HSE06+D3 run on barium indium telluride BaIn2Te4 (Cccm, no. 66) finished: atomic volume = 35.4 Å³/atom